Calculated properties

1. 4H-SiC (P6_3mc), Ca(C), 4H, h-site C, charge +3, 1 unpaired electron, Ca off-site, no free-carrier scattering, 1×10²⁰ cm⁻³, direction-averaged: HSE06 (partly with r2SCAN force constants) + T-matrix and Boltzmann transport (remark: the same calculation in r2SCAN missed its lab check on dopants that give free carriers; leaves out scattering by the defect's spin or reorientation; may not be converged in the phonon mesh; rough, as its electronic state depends on the k-points) κ_lat at 300 K with the defects modeled as pure mass disorder 322 W m⁻¹ K⁻¹